First-principles data

Within PET-OMat-S (machine-learned potential), Ru4Ge3Sn (space group R3) (remark: without LO-TO splitting) is found to have a top optical phonon of 268 cm-1.